Calculated properties

When Al$_{0.67}$Sc$_{0.33}$N with 16.7% cation-site B doping in the layered-hexagonal (h-BN-type) phase, layers held planar (clamped to the wurtzite phase's (0001) plane at -3% biaxial strain, one quasi-random Al24Sc16B8N48 cell) is calculated with r²SCAN+rVV10, the effective coordination number of aluminum is 3.5, the average bond distance of Al to its bonded neighbors is 1.840 Å, the effective coordination number of scandium is 4.0, the average bond distance of Sc to its bonded neighbors is 2.052 Å, the effective coordination number of boron is 2.9 and the average bond distance of B to its bonded neighbors is 1.488 Å. When an In atom (bonded to 5 O; 4.00 Å from the defect) at an O vacancy holding one H (charge +1; as H on metal; the missing O was bonded to 2 In and 2 Zn; nearest metals Zn at 1.7 Å, In at 2.5 Å, In at 2.7 Å, Zn at 2.8 Å and Ga at 3.1 Å) in a-In–Ga–Zn–O with cation ratio In:Ga:Zn = 5:1:3 is calculated with LAK on r²SCAN geometries (remark: such values missed their lab check, which had only other elements; a learned potential made the glass; includes a lasting rearrangement of the glass), the C_Q(¹¹⁵In) is 118 MHz. When the surface reaction Si$_3$H$_8$_ads + F_ads → SiH$_3$SiH$_2$SiH$_2$_ads + HF_ads on Si-terminated tetragonal WSi$_2$(112) is calculated with rev-vdW-DF2 (remark: this method missed its lab check), the ΔE‡ from the separately adsorbed reactants is 1.91 eV. When Nb in place of one Si atom 4.9 Å below the Ni/Si-terminated NiSi(111) surface (axes b < a < c) is calculated with rev-vdW-DF2, the Nb height above the topmost atoms of the clean surface is -4.59 Å, the distance of Nb from the ideal lattice position is 0.43 Å, the Nb–Ni nearest-neighbour distance is 2.45 Å, the Nb–Si nearest-neighbour distance is 2.75 Å, the net Bader charge of Nb is 1.16 e and the maximum displacement of the host atoms is 0.54 Å. When the gas-phase reaction WO2(OiPr)2 → WO2(OH)(OiPr) + propene is calculated with transition-state theory on PBE0-D3(BJ) (remark: not checked against measurements), the log10 of the HPL rate constant k∞ in s⁻¹ at 200 °C is -9.3, the log10 of the HPL rate constant k∞ in s⁻¹ at 300 °C is -5.2 and the log10 of the HPL rate constant k∞ in s⁻¹ at 400 °C is -2.3. When Cl substituting for Si at the coincidence interface of Si-terminated CoSi2(111) with N-terminated wurtzite AlN(000-1) (one solute atom per 1.10 nm², matched at 9:13 surface cells, rotated by 13.9°, AlN strained by 0.7% and 0.7%) is calculated with DFT-PBEsol (remark: the same calculation in r2SCAN missed its lab check; an idealized interface, with no sites tried inside the AlN; the conductor would break within itself first), the ΔW$_{sep}$ per solute atom (Rice-Wang), solute on the CoSi$_2$ fracture surface, negative for embrittlement is -1.85 eV. When CoH(PF$_3$) adsorbed on CoAl(110) exposing both Al and Co atoms is calculated with rev-vdW-DF2 (remark: a ligand is bound by another atom than usual; the program warned about an electronic state; some starts fell apart, so it may be short-lived), the Co–H bond distance in the adsorbate is 1.69 Å. We ran rev-vdW-DF2//r²SCAN+rVV10 on HCHO on α-quartz SiO$_2$(0001) with 9.7 geminal silanols per nm² (coverage 0.70 per nm², reacted: CH3O2 (with OH from the surface, on Si)) (remark: the same calculation in r2SCAN+rVV10 missed its lab check; other products may be lower) and found that its reaction energy for chemisorption from the gas, with reaction at the surface (negative = exothermic) is -0.70 eV. We ran r²SCAN with half a core hole on an O atom (neighbours Ga at 1.83 Å (which has 4 O), In at 2.08 Å (5 O), Zn at 2.18 Å (4 O), In at 2.36 Å (6 O)) in low-density a-InGaZnO$_4$ (ρ = 5.24 g/cm³) (defect-free, quenched sample 3, 1 eV broadening, energy scale calibrated to ZnO's measured peak) (remark: not checked against measurements; a learned potential made the glass) and found that its peak absorption cross section at the oxygen K edge (1st peak out of 3) is 0.83 Mb, its O K-edge XAS intensity at the top of peak 2 of 3 (as a cross section) is 1.08 Mb and its O K-edge XAS peak height (absolute cross section, 3rd of 3 peaks) is 0.47 Mb. We ran HSE06-D3(BJ)//r²SCAN+rVV10 on the etch step (*Si)3SiCl + HF(g) → (*Si)2SiClF + *SiH (HF breaking the Si-Si back bond) on Si(111) with one Cl on each top Si atom (1.15 nm² cell) (remark: not checked against measurements; other bonds change too) and found that its reaction energy relative to the separated reactants is 0.40 eV. We ran ωB97M-V//ωB97X-D3(BJ) on the gas-phase dissociative electron attachment e⁻ + SiOI → SiI + O⁻ (remark: not checked against measurements) and found that its thermodynamic threshold (T = 0 K) is 4.15 eV. When the reaction [C5H4N]* + Ru(EtCp)2 → EtCp* + [C5H4N]Ru(EtCp)* (Ru(EtCp)2 = bis(ethylcyclopentadienyl)ruthenium) at a full inhibitor layer of pyridine (bound by pyridine → C5H4N* + ½ H2; 4.5 per nm²), less one molecule per cell, on bare TiN(100) (1.78 nm² cell) is calculated with rev-vdW-DF2//r²SCAN+rVV10 (remark: not checked against measurements; a structure isn't fully relaxed; from a constrained structure, not a true saddle), the ΔE$_{TS}$ (vs. separated reactants) is 5.60 eV. We ran HSE06 + Boltzmann transport with a constant relaxation time on TiCu$_2$P (I4$_1$/amd) (r2SCAN structure) (remark: the same calculation in r2SCAN missed its lab check on Hall coefficients for a constant mean free path; the mean Hall coefficient's sign depends on the scattering that is assumed) and found that its low-field Hall coefficient R$_0$ for H ∥ a at T = 295 K is 0.342 ×10⁻¹⁰ m³/C, its ordinary Hall coefficient R$_0$ in the low-field limit (T = 295 K, H ∥ c, negative for electrons) is -0.553 ×10⁻¹⁰ m³/C and its orientationally averaged weak-field ordinary Hall coefficient at 295 K is 0.044 ×10⁻¹⁰ m³/C. When lanthanum-doped tetragonal ZrO$_2$ (P42/nmc), 6.25% of cation sites, with O vacancies on 1.56% (compensating) plus 1.56% (uncompensated) of O sites (stress-free, one quasi-random Zr30La2O62 cell) is calculated with r²SCAN+rVV10 (remark: not checked against measurements), the mean electronic dielectric constant is 5.24. When Au replacing Si (AuSi) in β-silicon nitride (charge -2, spin 1/2, about C1 symmetry, nucleus: Si with 4 N at 1.67 to 1.75 Å, 3.14 Å from the atom with the most spin) is calculated with PBEsol on HSE06 geometries (remark: the isotropic part lacks core polarization), the A$_{iso}$(²⁹Si) is -0.92 MHz and the axial spin-dipolar term b of the ²⁹Si A-tensor (A∥ = a$_{iso}$ + 2b) is -2.16 MHz. We ran DFT-r2SCAN on an In atom (with a share of the trapped electrons; neighbours O at 2.19, 2.20, 2.27, 2.42 and 2.44 Å; nearest metal In at 2.97 Å; 2.66 Å from the defect) at interstitial H (charge -1; as a hydroxyl; nearest metals In at 2.5 Å, In at 2.7 Å, In at 2.7 Å, In at 2.7 Å and In at 2.8 Å) in amorphous In-Ga mixed oxide with a molar In-to-Ga ratio of 3:1 (remark: such values missed their lab check, which had only other elements; a learned potential made the glass; it may ionize in a larger cell; metals trap two of the electrons, and in HSE06 such forms are almost never as stable as charge +1) and found that its C_Q(¹¹⁵In) is -207 MHz and its quadrupolar asymmetry parameter η$_Q$ is 0.36. We ran scalar-relativistic MP2 on an isolated pair of neutral Ne and Ba atoms (lowest electronic state found, head-on collision, by centre-of-mass energy) (remark: not checked against measurements; the basis may hold a barely bound electron too tightly) and found that its minimum internuclear distance at a collision energy of 3000 eV is 0.3401 Å. We ran PBEsol ΔSCF on r²SCAN+rVV10 geometries on a surface O atom (bonded to 3 Ir; 1.1 Å below the surface's top heavy atom; one of 12 alike) of bare IrO$_2$(110) surface (remark: its lab check passed, but had no case like this; the thin slab distorts) and found that its O 1s core-electron binding energy (CEBE) from E$_F$ on a scale anchored to one measured line is 530.54 eV and its XPS chemical shift of O 1s from the substrate component is -0.06 eV. We ran ωB97M-V//ωB97X-D3(BJ) on the gas-phase dissociative electron attachment e⁻ + SiMe2I2 → SiMeI2 + CH3⁻ (remark: not checked against measurements) and found that its thermodynamic threshold (T = 0 K) is 3.80 eV. We ran ωB97M-V//ωB97X-D3(BJ) on the gas-phase dissociative electron attachment e⁻ + InMe2(OAc) → InMe2 + OAc⁻ (remark: not checked against measurements) and found that its thermodynamic threshold (T = 0 K) is 1.43 eV. When W on In's site with added H near the interface of amorphous HfO2 on amorphous In3GaZn2O8 (6.6 Å into the amorphous In3GaZn2O8 from interface 1) is calculated with HISS (remark: one site in one model; not checked against measurements), the energy required to remove the H atom to a free neutral atom at fixed defect charge +3 is 2.72 eV, the energy required to remove the H atom to a free atom, with the Fermi level at the VBM of amorphous In$_3$GaZn$_2$O$_8$ is 5.34 eV, the binding energy E$_b$ referenced to an isolated H atom, positive for a bound state, for the Fermi level at the middle of the amorphous In$_3$GaZn$_2$O$_8$ band gap is 3.74 eV and the binding energy of H relative to a free H atom (positive if bound), Fermi level at the CBM of amorphous In$_3$GaZn$_2$O$_8$ is 2.38 eV. We ran r²SCAN+rVV10 on monoclinic P21/c HfO$_2$ co-doped with Ga (12.5%) and Nb (12.5%) on the cation sublattice (stress-free, one quasi-random Hf24Ga4Nb4O64 cell) and found that its average clamped static dielectric constant is 19.6, its minimum principal static dielectric constant (clamped, constant strain) is 16.1, its middle principal static relative permittivity at fixed strain is 20.4 and its maximum principal value of the clamped static dielectric tensor (constant strain) is 22.3. When the step in which adsorbed CH$_3$C(O)CHC(CH$_2$)O and adsorbed O react to give adsorbed CH$_2$C(O)CHC(CH$_2$)O and adsorbed OH on Ru(10-11) is calculated with harmonic transition-state theory on rev-vdW-DF2 (remark: this method missed its lab check on barriers), the log10 k$_{fwd}$ (s⁻¹ per site, unit coverages) at 200 °C is 3.3, the log10 k$_{fwd}$ (s⁻¹ per site, unit coverages) at 300 °C is 4.9, the log10 k$_{fwd}$ (s⁻¹ per site, unit coverages) at 400 °C is 6.1 and the lg(k$_{rev}$/s⁻¹) at 300 °C, site-normalised, unit coverages is 5.8. We ran rev-vdW-DF2 on the reaction CHNH* → CH* + NH* on Mo/Si-terminated tetragonal MoSi2(110) (remark: not checked against measurements) and found that its reaction energy with each species adsorbed separately is -1.01 eV.